rVV10 gives a neutral titanium vacancy (site 2 of 2) in InTi3S6 (space group No. 164) (30-atom cell, from the pure elements) a defect formation energy of 3.6 eV.

HSE06 predicts that neutral antisite niobium on the zirconium sublattice in NbTiZrN3 (space group No. 15) (36-atom cell, from the pure elements) (remark: doubtful: it includes the strain energy of another functional's geometry) has a defect formation energy of 1.4 eV.

PBEsol predicts that neutral antisite selenium on the tellurium sublattice in Cd2MgSe2Te (space group No. 156) (24-atom cell, from the pure elements) has a defect formation energy of -0.4 eV.

r2SCAN+D3(BJ)-ATM predicts that a neutral indium vacancy (site 1 of 3) in a sheet of GaIn7Se8 (32-atom cell, from the pure elements) (remark: doubtful: it includes the strain energy of another functional's geometry) has a defect formation energy of 3.3 eV.

HSE06 predicts that a neutral Zn-on-Mg antisite in MgCd2ZnSe4 (space group Pm) (32-atom cell, from the pure elements) (remark: doubtful: it includes the strain energy of another functional's geometry) has a defect formation energy of 1.2 eV.

BEEF-vdW predicts that the neutral fluorine interstitial in Ga6P3As2Sb (space group No. 6) (24-atom cell, from the pure elements) (remark: doubtful: it includes the strain energy of another functional's geometry) has a defect formation energy of -1.7 eV.

r2SCAN gives the neutral hydrogen interstitial in YbTlS2 (space group No. 166) (28-atom cell, from the pure elements) a defect formation energy of 1.9 eV.

PBEsol gives a neutral hafnium vacancy (11-fold site) in NiHf6Se2 (space group No. 157) (27-atom cell, from the pure elements) a defect formation energy of 1.7 eV.

HSE06 predicts that a neutral magnesium vacancy (site 1 of 3) in CrVMg6O8 (space group No. 123) (32-atom cell, from the pure elements) (remark: doubtful: it includes the strain energy of another functional's geometry) has a defect formation energy of 1.8 eV.

PET-OMat-S (machine-learned potential) predicts that a neutral Rh vacancy (site 2 of 3) in Rh3NiAl6 (space group P3m1) (30-atom cell, from the pure elements) has a defect formation energy of 2.3 eV.

HSE06 gives neutral antisite molybdenum on the titanium sublattice (next to 4 Mo, 6 Si and 2 Ti) in MoTaTi2Si4 (space group No. 25) (32-atom cell, from the pure elements) (remark: doubtful: it includes the strain energy of another functional's geometry) a defect formation energy of 1.1 eV.

r2SCAN gives a neutral tellurium vacancy in ZnK2Te2 (space group No. 15) (30-atom cell, from the pure elements) a defect formation energy of 3.0 eV.